DFT results

Al3PAs2 in I-4m2, tetragonal, uniaxial strain ∥ [001]: +3.6%
functional: DFT-PBE
lattice constant a: 3.957 Å
lattice constant c: 17.55 Å
density: 3.162 g/cm³
mean distance to the nearest neighbour: 2.451 Å
shortest distance from P to its first shell of neighbours: 2.420 Å
longest distance from P to its first shell of neighbours: 2.420 Å

lithium tantalum niobium oxide (Li2TaNbO6) in R-3, rhombohedral, under uniaxial strain of +1.5% in the [1-100] direction, other dimensions fixed
functional: SevenNet-l3i5 (machine-learned potential)
energy relative to the unstrained cell: 1.871 meV/atom
uniaxial stress, positive in tension: 3.588 GPa